DFT results

compound & system & functional & remark & result \\
\hline
TiO2 with a rutile-type crystal structure & (001) film at 0% biaxial strain, space group P42/mnm & DFT-LDA & not checked against measurements & energy of the strained cell relative to the stress-free cell 0.0 meV per formula unit; mean of the two in-plane principal stresses (tension taken as positive) 0.0 GPa \\
substitutional N on the O site in amorphous In-Ga-O (In:Ga = 3:1) & charge 0, with N bonded to Ga at 1.90 Å, Ga at 1.98 Å, In at 2.15 Å & r2SCAN meta-GGA & a learned potential made the glass & Bader charge q_Bader of that N -1.20 e \\
wurtzite Al0.67Sc0.33N alloyed with La at 8.33% of the cation sites & (0001) film at +2% biaxial strain, one quasi-random Al28Sc16La4N48 cell & r2SCAN+rVV10 & not checked against measurements & cell parameter a 3.396 Å; cell parameter c 4.976 Å \\
the sublimation Al2I6(s) → Al2I6(g) & molecular crystal, space group P21/c, 2 formula units per primitive cell & rev-vdW-DF2 & this method missed its lab check on differences between like compounds & zero-point energy contribution to the sublimation enthalpy -1.3 kJ mol⁻¹ \\
Ca/O co-substituted wurtzite AlN (8.33% of cation sites Ca, 8.33% of anion sites O) & stress-free, one quasi-random Al44Ca4N44O4 cell & HSE06 hybrid DFT & this method missed its lab check & calculated energy gap (counting any defect levels) 4.62 eV \\
a-In-Zn-O (cation ratio In:Zn = 5:1) & O atom (bonded to 3 In and 1 Zn; 2.91 Å from the defect) at an O vacancy (charge 0; the missing O was bonded to 3 In and 1 Zn; nearest metals In at 1.8 Å, Zn at 2.4 Å, In at 2.6 Å, In at 2.7 Å and In at 3.0 Å) & LAK on r2SCAN geometries & such values missed their lab check; a learned potential made the glass; it may ionize in a larger cell & ¹⁷O quadrupolar coupling constant C_Q 1.28 MHz \\
amorphous oxide with a metal composition of In:Ga:Zn = 5:1:6 & O atom (bonded to 2 In and 2 Zn; 2.77 Å from the defect) at interstitial H (charge +1; as a hydroxyl; nearest metals Zn at 2.6 Å, Zn at 2.6 Å, In at 2.6 Å, Zn at 2.8 Å and Zn at 2.8 Å) & r2SCAN meta-GGA & not checked against measurements; a learned potential made the glass; includes a lasting rearrangement of the glass; without the cell's charged background, about 0.2 eV higher per unit of positive charge; with the core hole its sign may differ & initial-state ΔBE(O 1s) vs. the O mean in the defect-free film 0.13 eV; initial-state O 1s core-level shift (CLS) from the same atom's binding energy in the pristine structure -0.01 eV \\
0.25 ML O(fcc)/Ir(111)-(2×2) & surface Ir atom (bonded to H and 9 Ir; 1.2 Å below the adsorbate-free surface's top heavy atom) beside reacted SiH4 (split into SiH2 (on Ir and O) and 2 × H (on Ir)), coverage 0.98 per nm² & r2SCAN ΔSCF on r2SCAN+rVV10 geometries & its lab check passed, but had no case like this; other products may be lower & Ir 4f7/2 BE (vs. E_F, one-point calibration to experiment) 60.13 eV; Ir 4f7/2 binding energy shift relative to the substrate peak -0.67 eV; Ir 4f7/2 initial-state shift vs. the substrate line -0.69 eV; final-state term of ΔE_B(Ir 4f7/2) relative to the substrate peak 0.02 eV \\
amorphous SiO2 with 4.1 OH/nm² & reaction O-H* + MoCl5 → O-MoCl4* + HCl at a full inhibitor layer of ethanol (bound by EtOH + OH* → C2H5O* + H2O; 3.4 per nm²), less one molecule per cell,, 1.45 nm² cell, gas at 10 Pa & transition-state theory on optB88-vdW//r2SCAN+rVV10 & not checked against measurements; from a constrained structure, not a true saddle; one patch of a glass that a learned potential made; the slab has a lower form; with estimated vibrations & Arrhenius E_a of the reaction from the adsorbed state at 400 °C 0.71 eV; log10(k/s⁻¹) from the adsorbed state at 400 °C 7.9; lg of the reactive collision probability at the surface at 400 °C -1.4 \\
O vacancy in the near-interface region of SiO2 on strained Si0.5Ge0.5(001) (matched to Si) & 0.9 Å into the Si0.5Ge0.5 from interface 1, total charge 0, reaction: Si-Si + H2 → Si-H + H-Si & RPBE & one path at one site in one model; the reactants have a lower arrangement; not checked against measurements & activation energy of the forward reaction 1.45 eV; reaction energy -0.32 eV \\
Al2O3 & recoiling Al atom, corundum structure, bonded to 6 O, 190-atom cell at 0 K, kicked about 3° off the line of one of its bonds, towards that neighbour, 3° from pointing at a bonded neighbour, 115° from the c axis, on a line that passes 0.1 Å from the O atom 1.9 Å ahead, one trajectory after a recoil of 39.1 eV & r2SCAN molecular dynamics & - & PKA kinetic energy at t = 35.59 fs 1.01 eV; PKA kinetic energy at t = 55.88 fs 1.09 eV; PKA kinetic energy at t = 82.46 fs 0.09 eV; PKA kinetic energy at t = 123.1 fs 0.02 eV; PKA kinetic energy at t = 182.82 fs 0.04 eV \\
dimerized Si(100) (2×1) with a single Cl chemisorbed on every dimer atom & one impact of a neutral 15 eV Ar atom, incident along the normal, aimed at a point 0.1 Å from the middle of the widest gap between the top atoms, on a line that passes 1.90 Å from Si 1.2 Å below the top and 0.15 Å from Si 2.5 Å below the top, slab at 0 K & r2SCAN molecular dynamics & not checked against measurements; the total energy wasn't well conserved; one trajectory, not a mean & reflected Ar kinetic energy 1.31 eV; scattered Ar energy normalized to its incident energy 8.7 % \\